Calculated properties

- orthorhombic GaAl2N3 [Immm], +2% biaxial strain parallel to (001): PBE E(ε) − E(0) 12.55 meV atom⁻¹, average of the two in-plane principal stresses (tension taken as positive) 11.09 GPa
- hexagonal ScGaO3 [P63/mmc], under biaxial strain of +2.4% in the (11-20) plane, other dimensions fixed: PET-OMat-S (machine-learned potential) E(ε) − E(0) 15.34 meV atom⁻¹, average of the two in-plane principal stresses (tension taken as positive) 8.529 GPa
- tetragonal TaP [I41md], shear strain of +3.38% between the [100] and [001] directions: PBEsol E(ε) − E(0) 6.253 meV atom⁻¹, τ_shear 3.949 GPa
- hexagonal LiO, +0.8% uniaxial strain parallel to [11-20]: PET-OMat-S (machine-learned potential) E(ε) − E(0) 0.205 meV atom⁻¹, uniaxial stress (tension positive) 1.062 GPa
- Be3ZnO3Se [Pm], +0.75% uniaxial strain along [100]: SevenNet-0+D3(BJ) (machine-learned potential) E(ε) − E(0) 0.167 meV atom⁻¹, uniaxial stress (tension positive) 0.651 GPa
- tetragonal VMnP [P4/nmm], +1% biaxial strain parallel to (110): MACE-MPA-0 (machine-learned potential) E(ε) − E(0) 3.244 meV atom⁻¹, average of the two in-plane principal stresses (tension taken as positive) 4.304 GPa
- SnSi5Ge6 [Pmm2], -0.75% uniaxial strain along [010]: PBEsol E(ε) − E(0) 0.513 meV atom⁻¹, uniaxial stress (tension positive) -0.975 GPa
- monoclinic ordered SnSe1.25S0.75 [Cm], +4.5% uniaxial deformation along [001], cell otherwise fixed: MACE-MPA-0+D3(BJ) (machine-learned potential) E(ε) − E(0) 3.772 meV atom⁻¹, uniaxial stress (tension positive) 1.072 GPa
- trigonal GaAlNP [P3m1], shear strain of +1.5% between the [11-20] and [1-100] directions: PET-OMat-S (machine-learned potential) E(ε) − E(0) 0.724 meV atom⁻¹, τ_shear 0.978 GPa
- w-BN [P63mc], -1% biaxial strain parallel to (10-10): non-SCC DFTB (tight binding) E(ε) − E(0) 2.985 meV atom⁻¹, average of the two in-plane principal stresses (tension taken as positive) -7.720 GPa
- tetragonal ThGa2 [I41/amd], under biaxial strain of +1.6% in the (001) plane, other dimensions fixed: PBEsol E(ε) − E(0) 7.847 meV atom⁻¹, average of the two in-plane principal stresses (tension taken as positive) 3.476 GPa
- tetragonal BaSrZr2O6 [P4/mmm], +0.8% uniaxial strain parallel to [001]: r2SCAN E(ε) − E(0) 0.767 meV atom⁻¹, uniaxial stress (tension positive) 2.306 GPa
- MgZnO2 [Cm], +1% biaxial strain in the (010) plane: rigid-ion Morse (force field) E(ε) − E(0) 1.070 meV atom⁻¹, average of the two in-plane principal stresses (tension taken as positive) 1.465 GPa
- tetragonal EuBi2O4Br [P4/mmm], +2.4% biaxial strain parallel to (001): PET-OMat-S (machine-learned potential) E(ε) − E(0) 12.31 meV atom⁻¹, average of the two in-plane principal stresses (tension taken as positive) 4.334 GPa
- orthorhombic ordered Sn0.75Ge0.25O2 [Immm], shear strain of +2.25% between the [010] and [100] directions: rigid-ion Morse (force field) E(ε) − E(0) 2.820 meV atom⁻¹, τ_shear 3.551 GPa
- rhombohedral ordered Mg0.2Zn0.8O [R-3m], -1.5% biaxial strain parallel to (0001): PBEsol E(ε) − E(0) 4.920 meV atom⁻¹, average of the two in-plane principal stresses (tension taken as positive) -5.238 GPa
- tetragonal Ag2ZnSnTe4 [I-42m], -3% uniaxial strain parallel to [001]: MACE-MPA-0 (machine-learned potential) E(ε) − E(0) 1.803 meV atom⁻¹, uniaxial stress (tension positive) -0.552 GPa
- Sb8Te9 [R-3m], +2% uniaxial strain along [11-20]: PBE+D3(BJ) E(ε) − E(0) 1.918 meV atom⁻¹, uniaxial stress (tension positive) 0.991 GPa
- Ti2CGe MAX phase [P63/mmc], -0.75% uniaxial strain along [0001]: PBE (remark: doubtful: it includes the strain energy of another functional's geometry) E(ε) − E(0) 2.107 meV atom⁻¹
- monoclinic AlWMo2 [P2/m], -0.8% biaxial strain parallel to (100): EAM (force field) E(ε) − E(0) 2.217 meV atom⁻¹, average of the two in-plane principal stresses (tension taken as positive) -2.731 GPa
- trigonal MnSnNP [P3m1], +0.5% uniaxial strain parallel to [1-100]: MACE-MPA-0 (machine-learned potential) E(ε) − E(0) 0.060 meV atom⁻¹, uniaxial stress (tension positive) 0.227 GPa
- trigonal ordered Ga0.5Al0.5N [P3m1], +2% biaxial strain parallel to (0001): PBE E(ε) − E(0) 11.16 meV atom⁻¹, average of the two in-plane principal stresses (tension taken as positive) 7.766 GPa
- InGaPSb [Pmm2], +0.8% biaxial strain in the (010) plane: PET-MAD-S 1.6 (machine-learned potential) E(ε) − E(0) 1.184 meV atom⁻¹, average of the two in-plane principal stresses (tension taken as positive) 0.865 GPa
- tetragonal Hf2ZrTiO8 [P-42m], -1.2% biaxial strain parallel to (001): MACE-MPA-0 (machine-learned potential) E(ε) − E(0) 4.332 meV atom⁻¹, average of the two in-plane principal stresses (tension taken as positive) -5.350 GPa
- FeCoNi2B2 [Fmm2], -2.4% uniaxial strain along [010]: SevenNet-l3i5 (machine-learned potential) E(ε) − E(0) 5.191 meV atom⁻¹, uniaxial stress (tension positive) -7.944 GPa
- InAlP2 [P3m1], +1% uniaxial strain along [1-100]: GFN1-xTB (tight binding) E(ε) − E(0) 0.574 meV atom⁻¹, uniaxial stress (tension positive) 0.780 GPa
- monoclinic FeCo2Pt [Cm], +1.5% uniaxial strain parallel to [001]: EAM (force field) E(ε) − E(0) 1.806 meV atom⁻¹, uniaxial stress (tension positive) 3.303 GPa
- tetragonal ZrVTe8 [P422], -1% uniaxial strain parallel to [110]: PET-OMat-S (machine-learned potential) E(ε) − E(0) 0.541 meV atom⁻¹, uniaxial stress (tension positive) -0.571 GPa
- ScBa2NbO6 [P4/mmm], +1.6% biaxial strain in the (001) plane: MACE-MPA-0 (machine-learned potential) E(ε) − E(0) 6.784 meV atom⁻¹, average of the two in-plane principal stresses (tension taken as positive) 4.529 GPa
- tetragonal ordered Sn0.5Ge0.25Si0.25 [P-4m2], -1.5% biaxial strain parallel to (001): PBE+D3 E(ε) − E(0) 3.623 meV atom⁻¹, average of the two in-plane principal stresses (tension taken as positive) -1.391 GPa
- SnPt2S6 [P-3m1], +2% biaxial strain in the (0001) plane, other dimensions held: PET-OMat-S+D3(BJ) (machine-learned potential) E(ε) − E(0) 10.46 meV atom⁻¹, average of the two in-plane principal stresses (tension taken as positive) 4.212 GPa
- rhombohedral ordered Sn0.375Si0.625 [R3m], under biaxial strain of +2.4% in the (0001) plane, other dimensions fixed: MACE-MPA-0 (machine-learned potential) E(ε) − E(0) 13.81 meV atom⁻¹, average of the two in-plane principal stresses (tension taken as positive) 3.355 GPa